DFT results

crystal	theory	remark	result
GaSb:Be ([Be] = 10^20.7 cm⁻³, growth temperature 700 °C, anion share 0.95)	HSE (33% exact exchange) defect energies in mass action	-	log10 of the hole concentration in cm⁻³ 20.49; log₁₀ of the solute saturation concentration in cm⁻³ 20.18; supersaturation expressed as a chemical potential difference 0.254 eV
La–vacancy complex in ZrO$_{2}$ with the vacancy on an adjacent fourfold site at Δμ(O) = −4.15 eV	VASP (PBEsol, Makov-Payne)	Fermi level 2 eV below the conduction edge	formation energy 1.82 eV